| Compound | Space group | System | Functional | Result |
|---|---|---|---|---|
| Al2Bi2Se5 | P-3m1 | lattice fixed to that of In2Bi2Se5 | TASK | density of states within about 0.2 eV of the Fermi energy 0.240 states/eV per atom |
| TaRuCo2 | I4/mmm | (001)-plane biaxial strain: -1.6% | DFT-r2SCAN | atomic volume 13 Å^3/atom |